1. a Si vacancy near the interface of Si3N4 on Si(001), 1.2 Å into the Si from interface 1, at a site bonded to 2 N + 2 Si: HSE06 hybrid DFT (remark: one site in one model; the defect moves or rebonds away from this site; includes a wider rearrangement of the stack; its rebonding leaves an atom further out short of a bond; this method missed its lab check) effective correlation energy U (charge -1) 0.57 eV
2. amorphous indium gallium oxide with an atomic In:Ga ratio of 1:5, Ga atom (bonded to 4 O at 1.79 to 1.93 Å), defect-free, quenched sample 5: HSE06 on r2SCAN geometries (remark: such values missed their lab check; a learned potential made the glass) quadrupole coupling C_Q of ⁷¹Ga -28.4 MHz
3. fluorinated α-Al2O3(0001), with 10.2 F per nm², ligand transfer F* + SiHCl(CH3)2 → Cl* + SiHF(CH3)2, which hands Cl to a top Al atom (originally bonded to 2 O and 2 F), 1.37 nm² cell: RPBE//r2SCAN+rVV10 (remark: r2SCAN+rVV10 missed its lab check on barriers; a more strongly bound state lies off this path; the starting site has a lower form) overall barrier (largest rise from any state to a later one, desorption included) 0.64 eV
4. (0001)-oriented wurtzite-phase ZnO, surface-hydroxylated to 5.6 bridging OH groups/nm², surface O atom (bonded to H and 2 Zn; donating an H bond to O; 0.2 Å above the adsorbate-free surface's top heavy atom) beside the adsorbed product of the step OH* + HCOOH → O2CH* + H2O, coverage 0.92 per nm²: r2SCAN on r2SCAN+rVV10 geometries (remark: the slab has an unscreened polarization field; the product may have lower forms) Bader charge of O (ground state) -1.29 e, Bader charge of O (with the core hole, counting its charge) -0.80 e
5. Zr–O bond cleavage in Zr(OH)3-OZr(OH)3 (a cluster model of ZrO2) by H3PO4 in aqueous solution, no further explicit waters, etchant at 1 mol/L, a path on which the metal first binds the new group: ωB97M-V/C-PCM//B3LYP-D4 (remark: this method missed its lab check; the change with temperature is unreliable; the metal has fewer neighbors than in many solids, so may react far more easily than its film; the metal may hold too few waters; ωB97M-V's barriers on metals are below measured ones; forms with a further bridge, which can be much lower, were left out) log10 of the Eyring rate per bond in s⁻¹ (80 °C, 1 mol/L of etchant) 1.2, log10 of the Eyring rate per bond in s⁻¹ (160 °C, 1 mol/L of etchant) 3.4
6. amorphous phase of Zr2Al2O7, reaction Zr-O + H2 → Zr-H + H-O of one molecule with one Zr-O bond, mean over 3 typical bonds: r2SCAN on r2SCAN+rVV10 geometries (remark: the same calculation in r2SCAN+rVV10 missed its lab check on reaction energies; a learned potential made the glass; the search is unsure in glasses with a metal; at some sites the attacked bond doesn't fully break) reaction energy (from the free gas and the empty glass, negative if favourable) 1.93 eV
7. amorphous oxide with a metal composition of In:Ga:Zn = 10:1:1, O atom (bonded to 3 In; 3.52 Å from the defect) at interstitial H (charge -1; as H on metal; nearest metals In at 1.8 Å, In at 2.6 Å, In at 2.9 Å, In at 3.0 Å and In at 3.1 Å): r2SCAN meta-GGA (remark: such values missed their lab check; a learned potential made the glass; the structure isn't a minimum in HSE06; usually not the lowest form at this charge) quadrupole coupling C_Q of ¹⁷O 4.18 MHz, field-gradient asymmetry η 0.33
8. OH(ad) on a Mo(110) slab preloaded with 2.3 C5H4Et groups per nm², 1.75 nm² cell: rev-vdW-DF2 shortest bond from adsorbate O to surface Mo 2.14 Å, O-H bond length within the adsorbate 0.98 Å
9. Ti substituted for Si at the coincidence interface of tetragonal WSi2(110) and the Si-terminated 3C-SiC(111) surface, one solute atom per 0.71 nm², matched at 4:9 surface cells, rotated by 0.2°, SiC strained by -1.7% and -2.5%: r2SCAN meta-GGA (remark: not checked against measurements; an idealized interface, with no sites tried inside the SiC) free-surface segregation energy from a substitutional site in bulk WSi2 (negative if bound) (solute on the WSi2 fracture surface) -1.74 eV
10. t-zirconium dioxide, Er(Zr): DD-RSH-CAM (remark: this method missed its lab check) highest stable charge 1 e, lowest stable charge -1 e
11. Ni [Fm-3m], Ta on Ni's site next to a vacancy of Ni, in the lowest form on its migration path: GGA-PBEsol local moment on the solute -0.2 μB, change in the total moment from the defect -5.0 μB
12. (0001)-oriented β-Si3N4 covered by NH2 and NH species at respective areal densities of 6.0 and 6.0 per nm², etch step (*N)2(*NH)SiF + HF(g) + MeOH(g) → (*N)2SiF2···*NH2 + CH3OH(g) (HF adding across the Si-N back bond (to *NH), with MeOH as the proton's relay), 1.50 nm² cell: transition-state theory on HSE06-D3(BJ)//r2SCAN+rVV10 with a CCSD(T) cluster correction (remark: r2SCAN+rVV10 missed its lab check on barriers; a higher saddle may lie on the way; the products lie above the transition state) log10 of the rate constant of crossing the barrier in s⁻¹ (from the adsorbed state, 25 °C) -13.9, log10 of the rate constant of crossing the barrier in s⁻¹ (from the adsorbed state, 250 °C) -2.8, log10 of the rate constant of crossing the barrier in s⁻¹ (from the adsorbed state, 600 °C) 3.0
13. ordered Hf0.5Zr0.5O2 [P-1, no. 2], Gd(Hf), an ordered alloy, in the growth that favours it most, with chemical potentials relative to the elements of -7.92 eV for Gd and -9.21 eV for Hf: r2SCAN with HSE06 band edges (remark: the guest's 4f shell is frozen; not checked against measurements) formation energy with Fermi level at valence band top (charge +1) 1.42 eV
14. reaction Ru(Me-amd)2(CO)2* → Ru(CH3NC(CH3)NCH2)(Me-amd)(CO)2* + H* on Ru(0001) precovered with 10.1 H per nm², 1.59 nm² cell, Me-amd: N,N'-dimethylacetamidinate: optB88-vdW//rev-vdW-DF2 (remark: the same calculation in rev-vdW-DF2 missed its lab check on clean surfaces' barriers; a stray imaginary mode, so a lower structure may lie near; the search may have missed a lower arrangement of the layer; the clean surface was searched harder than the layer) energy of the transition state less that on the clean surface, both relative to the gas 1.27 eV
15. (0001)-oriented wurtzite GaN between short-circuited vanadium-terminated VN(111) electrodes, 8 cation planes thick, rock-salt VN strained to fit the film, single domain: PBEsol with a finer k-mesh on r2SCAN+rVV10 geometries (remark: the same calculation in HSE06 missed its lab check; an interface reacted; carriers spilled into the film in r2SCAN+rVV10, so barriers and fields reflect a pinned band edge, not the interface; in GaN, electron barriers came out too high and hole barriers too low) electron barrier (interface that the polarization points away from) -0.80 eV, electron barrier (interface that the polarization points toward) 1.19 eV, hole barrier (interface that the polarization points away from) 2.67 eV, hole barrier (interface that the polarization points toward) 0.68 eV
16. β-gallium(III) oxide, Li(i)-N(O) pair, charge +1, spin 1/2, on the O site with 3 Ga at a mean 1.87 Å, about C1 symmetry, nucleus: Ga with 3 O at 1.84 to 1.87 Å and 1 N at 1.89 Å, 1.89 Å from the atom with the most spin: DD-PBE0 on HSE06 geometries quadrupole coupling eQVzz/h of ⁶⁹Ga 15.3 MHz, net spin on the atom (in its Voronoi cell) -0.001 electrons